DFT results

According to HSE06@PBE, a neutral native Ge interstitial (Ge_i) in ordered Ge0.5Si2.5N4 [Pm] (28-atom supercell) has a calculated width of the largest electronic gap close to E_F of 3.036 eV and a calculated electronic gap between occupied and empty levels of 1.057 eV.